Simulation summary

r2SCAN-L run on TaCuAl6 [P4/mmm], neutral Al vacancy (next to 8 Al and 4 Cu), 32-atom cell, from the pure elements (remark: doubtful: it includes the strain energy of another functional's geometry) finished: formation energy = -0.24 eV
DFT (r2SCAN) run on Bi3In3Se8 [R-3m], Si dopant on a Bi site, 1 in 6 finished: lattice parameter a = 8.420 angstrom, lattice constant c = 20.35 angstrom, average distance from the dopant site to its 6 nearest neighbors = 2.749 angstrom, relative change in volume per atom = -3.198 %
DFT (PBEsol) run on Al8Si [I4/mmm] finished: bulk modulus B = 83 GPa
DFT (PBEsol) run on Ag2Hf5Ta [P-4m2] finished: DOS within ~0.4 eV of EF = 0.909 states/eV per atom, mixing energy relative to Ta3Ag and Hf3Ag in the Pm-3n structure = -6.449 meV/atom
vdW-DF-cx run on TaNb2VN4 [Pmm2], Ti substituting for Ta, 1 in 4 (remark: doubtful: it includes the strain energy of another functional's geometry) finished: energy of substitution = -0.60 eV
hybrid DFT (HSE06) run on AlIn3O6 [Imm2] finished: calculated VBM–CBM gap = 2.59 eV
HSEsol run on IrMo, thin (110)-oriented layer, about 10 Å thick ({100} on the underlying cubic axes), with Rh for the outermost Ir finished: calculated VBM–CBM gap = 0.00 eV
DFT (r2SCAN) run on alpha-CTa2, Lu dopant on a Ta site, 1 in 18 finished: energy of substitution = 1.18 eV